Within HSE06, Na2NiPbO4 (P2/m) is found to have an E_f of -1.32 eV/atom.
TaMn₄Al₃ (P4/mmm, tetragonal) was studied in PBEsol, where its magnetic moment per atom equals 0.69 μ_B/atom.
Ni5Mn2Sb (I4/mmm) was studied in HSE06 (remark: doubtful: the run may have ended in a false, metastable or unconverged electronic or spin state), where its mean density of states in a window of roughly ±0.2 eV centred on E_F equals 0.357 states/eV per atom and its spin polarisation near the Fermi level equals -43.28 %.
Within LDA, Ag₃BiSe₄ (I4̄2m, tetragonal) is found to have a mean density of states in a window of roughly ±0.2 eV centred on E_F of 0.526 states/eV per atom.
Within r²SCAN, ZrIrCo (Imma) (-1.5% biaxial strain in the (010) plane) is found to have a mean density of states in a window of roughly ±0.2 eV centred on E_F of 1.083 states/eV per atom, a strain energy E_s of 9.879 meV per atom and an average in-plane stress (tensile positive) of -7.012 GPa.
Within GW (G₀W₀@HSE06), SiC (P3m1) is found to have a theoretical band gap of 2.06 eV. Measurements on SiC (phase not stated) find a band gap of 3.26 eV.
Within r²SCAN, Y3NiZn2Al3 (P-62m) (+1% uniaxial strain along [0001]) is found to have a volume per atom of 19.5 Å^3/atom.
Within HSE06, Cd₄ZnSe₅ (I4̄, tetragonal) is found to have a theoretical band gap of 1.62 eV.
Within PBEsol, Pd₄CuIn (F4̄3m, cubic) is found to have a lowest zone-centre optic mode frequency (negative when imaginary) of -75.31 cm^-1.
Within r²SCAN, YFeSn (P4/nmm, tetragonal) (same cell size and shape as YFeGe) (remark: doubtful: the cells may be in different spin or electronic states, so their differences needn't come from the stated change) is found to have a mean density of states in a window of roughly ±0.2 eV centred on E_F of 0.695 states/eV per atom.
TiSi₂O₆ (C2, monoclinic) (uniaxial [010] strain of +1.2%) was studied in LDA (remark: doubtful), where its directionally averaged hole effective mass (harmonic mean) equals 3.143 m0.
Within r²SCAN, HfPdNiAl (P-3m1) is found to have a volume per atom of 15.5 Å^3/atom.